| formula | case | method | remark | fluorine–phosphorus separation in the transition state for the bond that breaks [Å] |
|---|---|---|---|---|
| clean (010)-oriented β-Ga2O3 surface | etch step PF3(g) → F (on 2 Ga) + PF2 (on 1 Ga and 1 O), with the surface's Ga-O parted (PF3 breaking its P-F bond), 1.37 nm² cell | r2SCAN+rVV10 | the saddle covers only a later part of the step; the surface is metastable, as it has a lower form | 1.89 |